compound  symmetry  system  method  remark  result
Al3Y  P63/mmc  interstitial N next to a vacancy of Al, in a hole beside the vacant site  r2SCAN + defect scattering theory  not checked against measurements  direction-averaged residual resistivity per atomic percent in the dilute limit 61.7 μΩ cm per at.%; Δρ<sub>0</sub>,a/c in the dilute limit 80.0 μΩ cm per at.%; c-axis residual resistivity per atomic percent in the dilute limit 24.9 μΩ cm per at.%
Cu2Al3  P-3m1  interstitial N next to a vacancy of Al, vacancy on the 2d Al site, in a hole beside the vacant site  PBEsol + defect scattering theory  not checked against measurements; only metastable, as the same atoms are lower as a pair  direction-averaged residual resistivity per atomic percent in the dilute limit 33.0 μΩ cm per at.%